Computed values

Sn3Pt2S7Se3 (P3m1) by r2SCAN+D3(BJ) => conduction-band effective mass 0.51 mₑ